Simulation summary

crystal	symmetry	case	functional	remark	result
zinc-blende GaSb	F-43m	C on Ga's site, charge +1, no free-carrier scattering, 1e20 defects/cm³	PBEsol (partly with r2SCAN force constants) + T-matrix and Boltzmann transport	the same calculation in r2SCAN missed its lab check on dopants that give free carriers; the host's gap nearly or wholly closes in this functional; sensitive to a small gap between the defect's levels	lattice thermal conductivity κL at 300 K in the mass-only approximation for defect scattering 26.0 W m⁻¹ K⁻¹
ordered Hf0.5Zr0.5O2	No. 7	carbon substituting for oxygen next to a hydrogen interstitial, polar orthorhombic phase, Hf and Zr in alternate (001) planes, charge +1, at a 3-fold site of O, C1 symmetry, local vibrational mode: the 4th highest of 4, a bend or wag of H across its bond to C	r2SCAN	the structure may be metastable in r2SCAN; may lie within the host's longitudinal optical band	fraction of the mode's kinetic energy localized on the defect's H atom 0.46; fraction of the mode's kinetic energy localized on the defect's C atom 0.38; squared amplitude of the normalized mass-weighted eigenvector on a Zr atom 2.12 Å from the defect C 0.02